First-principles data

r2SCAN+rVV10 run on 2×2 adatom structure of clean Ge(111), neutral As atom on Ge's site, periodic surface cell, 1.66 nm² (remark: this method missed its lab check) finished: segregation energy from the sixth atomic layer to an adatom's place (negative if favourable) = -0.45 eV, segregation energy from the sixth atomic layer to the top atomic layer (a threefold site) (negative if favourable) = -1.05 eV, ΔE_seg(L6→L2), negative for favourable segregation = -0.56 eV, E_seg(6→3), negative = favourable = -0.23 eV